Computed values

Q: What does harmonic transition-state theory on RPBE//rev-vdW-DF2 give for the reaction SiH2Cl2* → SiHCl2* + H* on Si-terminated MnP-type RhSi(011) (axes b < a < c) precovered with 4.4 CH2CHCH2 per nm² (1.58 nm² cell) (remark: the layer rearranges into a higher form than its reference, and a lower one may exist; DFT didn't follow the whole path)?
A: The log10 of the backward rate constant in s⁻¹ (300 °C, per site at unit coverages) is -1.0 and the log10 of the reaction probability per collision from the gas (300 °C, if the layer doesn't block it) is -26.4.

Q: What does harmonic transition-state theory on r2SCAN+rVV10//rev-vdW-DF2 give for the reaction Ru(EtCp)* + O* → Ru(cyclo[C(CHCH3)CHCHCHCH])* + OH* on Ru(0001) (remark: the same calculation in rev-vdW-DF2 missed its lab check on barriers; an adsorbate's ring lies on the surface, and has nearly left its metal; the barrier may be too low, as DFT didn't follow the whole path)?
A: The log10 of the backward rate constant in s⁻¹ (300 °C, per site at unit coverages) is 4.7.

Q: What does harmonic transition-state theory on optB88-vdW//rev-vdW-DF2 give for the surface step Si2H6* + Cl* → SiH3SiH2* + HCl* on the Si-terminated NbSi2(10-12) surface carrying 9.1 preadsorbed Cl per nm² (simulation cell of 1.53 nm² in the surface plane) (remark: the same calculation in rev-vdW-DF2 missed its lab check on clean surfaces' barriers; the surface itself rearranges; the layer rearranges into a lower form than its reference; the layer rearranges into a higher form than its reference, and a lower one may exist; an adsorbed state may be short-lived; the layer has a lower arrangement that the search missed; the barrier may be too high, as the path starts above the reactants' lowest state; the search may have missed a lower arrangement of the layer; may include a further rebuilding of the surface)?
A: The log10 of the backward rate constant in s⁻¹ (300 °C, per site at unit coverages) is 4.3.

Task: estimate the harmonic transition-state theory on r2SCAN+rVV10//rev-vdW-DF2 result for H transfer to the surface (SiH3Cl* → SiH2Cl* + H*) on the Si-terminated (112) slab of tetragonal MoSi2 with a preadsorbed F layer of 16.9 atoms nm⁻² (simulation cell of 1.24 nm² in the surface plane) (remark: the same calculation in rev-vdW-DF2 missed its lab check on clean surfaces' barriers; the surface itself rearranges; the layer rearranges into a higher form than its reference, and a lower one may exist; the layer has a lower arrangement that the search missed; may include a further rebuilding of the surface).
Answer: log10 of the backward rate constant in s⁻¹ (300 °C, per site at unit coverages) 6.6

Q: What does harmonic transition-state theory on r2SCAN+rVV10//rev-vdW-DF2 give for the dissociation step *Mo(PF3)6 → *Mo(PF3)5 + *PF3 on I/Mo(110) with 3.4 I atoms per nm² already on the surface (simulation cell of 1.75 nm² in the surface plane) (remark: the same calculation in rev-vdW-DF2 missed its lab check on clean surfaces' barriers; an adsorbed state may be short-lived; the barrier may be too high, as the path starts above the reactants' lowest state; only an estimate, as no saddle converged)?
A: The log10 of the backward rate constant in s⁻¹ (300 °C, per site at unit coverages) is -24.3.

Q: What does harmonic transition-state theory on rev-vdW-DF2 give for the reaction Ta((CH3)3CN)(N(CH3)2)* → Ta(N(CH3)2)* + (CH3)3CN* on Al-terminated Al3Ta(110) precovered with 17.2 Al per nm² (simulation cell of 1.4 nm² in the surface plane) (remark: this method missed its lab check on clean surfaces' barriers; the surface itself rearranges; an adsorbed state may be short-lived; the barrier may be too high, as the path starts above the reactants' lowest state; the saddle has no imaginary mode on a rigid slab; a lower path, on which other bonds change too, may exist)?
A: The log10 of the backward rate constant in s⁻¹ (300 °C, per site at unit coverages) is 2.9.

Q: What does harmonic transition-state theory on optB88-vdW//rev-vdW-DF2 give for the reaction Sc(cyclo[CCHCHCHCH])Cp2* → ScCp2* + cyclo[CCHCHCHCH]* on Sc/Si-terminated ScSi(010) (axes c < a < b) (remark: the same calculation in rev-vdW-DF2 missed its lab check on barriers; the saddle has no imaginary mode on a rigid slab; the barrier may be too low, as DFT didn't follow the whole path)?
A: The log10 of the backward rate constant in s⁻¹ (300 °C, per site at unit coverages) is 6.2.

Q: What does harmonic transition-state theory on RPBE//rev-vdW-DF2 give for the splitting of surface-bound CH3CH2OH into surface-bound CH3CH2O and one hydrogen adatom on iridium (111) precovered with methylcyclopentadienyl at an areal density of 1.9 nm⁻² (simulation cell of 1.61 nm² in the surface plane)?
A: The log10 of the backward rate constant in s⁻¹ (300 °C, per site at unit coverages) is 8.4.